{"formula": "CaLaMgSbO6", "sg": "Pc", "xc": "hybrid DFT (HSE06)", "calculated min. direct gap [eV]": 5.88, "theoretical density [g/cm3]": 5.69, "decomposition energy (negative if stable) [meV per atom]": -2}
{"formula": "LiBa4CaSi8B4O28", "sg": "Cm", "xc": "PBE0", "calculated min. direct gap [eV]": 2.59, "theoretical density [g/cm3]": 3.54, "decomposition energy (negative if stable) [meV per atom]": 43}
{"formula": "alpha-AgSbS2", "sg": "C2/c", "xc": "hybrid DFT (HSE06)", "calculated min. direct gap [eV]": 2.28, "calculated Eg (with SOC) [eV]": 2.09, "lab value": "band gap = 1.7 eV (miargyrite)"}
{"formula": "Nd3CuSnS7", "sg": "P6_3", "xc": "hybrid DFT (HSE06)", "remark": "4f levels left out", "calculated min. direct gap [eV]": 2.82}
{"formula": "CaZn2P2", "sg": "P-3m1", "xc": "hybrid DFT (HSE06)", "calculated min. direct gap [eV]": 1.96}
{"formula": "Ag2Hg2Te3O12", "sg": "P2_1/c", "xc": "hybrid DFT (HSE06)", "calculated min. direct gap [eV]": 1.85, "calculated Eg (with SOC) [eV]": 1.80, "theoretical density [g/cm3]": 7.32, "decomposition energy (negative if stable) [meV per atom]": -8}
{"formula": "Li2InAlS4", "sg": "I-4", "xc": "hybrid DFT (HSE06)", "calculated min. direct gap [eV]": 4.08}
{"formula": "GaGeO3", "sg": "P-31m", "xc": "hybrid DFT (HSE06)", "calculated min. direct gap [eV]": 3.97}